{"formula": "triclinic RbTl₂TiBr₆", "sg": "P1̄", "xc": "r2SCAN+U+rVV10", "valence band edge splitting ΔEv between spin channels [eV]": 0.94, "width of the fully spin-polarized energy window above the CBM [eV]": 0.65}
{"formula": "high-temperature monoclinic CrI₃", "xc": "r2SCAN+U+rVV10", "valence band edge splitting ΔEv between spin channels [eV]": 0.16, "width of the fully spin-polarized energy window above the CBM [eV]": 1.60}